Calculated properties

## Cu2CdGeS2Te2 (Fmm2)
SCAN+rVV10 results
atomic volume: 23 Å³/atom